DFT results

| Compound | Space group | Functional | E_form [eV atom⁻¹] |
|---|---|---|---|
| CdBaNa2Sb2 | Pmc21 | PBEsol | -0.6 |
| PdLi3Pt6 | Pm | PET-OMat-S (machine-learned potential) | -0.4 |
| MoNaO3 | R-3c | PBEsol | -2.1 |
| yttrium hafnate (Y2Hf2O7) | C2/m | MACE-MPA-0 (machine-learned potential) | -3.7 |